DFT results

We ran r2SCAN meta-GGA on FeRu₂Si [P4/mmm] and found that its wavelength of the reflectance dip is 420 nm and its R_min at the reflectivity dip is 50 %.
When Ir₃Pt₃Ti₂ [Pmmm] is calculated with r2SCAN meta-GGA, the Ti 3d PDOS per atom integrated over occupied states is 2.8, the occupied Ti 3d band centre relative to EF is -3.06 eV, the Ir 5d PDOS per atom integrated over occupied states is 7.9, the occupied Ir 5d band centre relative to EF is -3.41 eV, the Pt 5d PDOS per atom integrated over occupied states is 8.8 and the occupied Pt 5d band centre relative to EF is -4.34 eV.
When AgPd₆Sn [P4/mmm] is calculated with r2SCAN meta-GGA, the volume per atom is 15.7 A^3/atom.
We ran r2SCAN meta-GGA on Sr2Mg6Ag3 [P-62m] and found that its average atomic basin volume of strontium from Bader analysis is 22.2 Å3, its average atomic basin volume of magnesium from Bader analysis is 16.2 Å3 and its average atomic basin volume of silver from Bader analysis is 48.8 Å3.